Computed values

MgZnSe2 [P-4m2], Re on Zn's site, an ordered alloy, with chemical potentials relative to the elements of 0 eV for Re and 0 eV for Zn by r2SCAN+rVV10 with HSE06 band edges (remark: the defect may not keep this charge in a larger cell; an unsure finite-size correction; not checked against measurements) => energy of formation for net charge +4 with the electron chemical potential at the VBM 3.07 eV